DFT results

Q: What does r2SCAN + SOC give for valence-band holes in trigonal Cd2Ru(CN)6 (space group P-31m)?
A: The Seebeck coefficient α for a doping density of 1e+18/cm³ at 300 K is 601 μV/K, the Seebeck coefficient α for a doping density of 1e+19/cm³ at 300 K is 405 μV/K, the Seebeck coefficient α for a doping density of 1e+20/cm³ at 300 K is 226 μV/K and the Seebeck coefficient α for a doping density of 1e+21/cm³ at 300 K is 102 μV/K.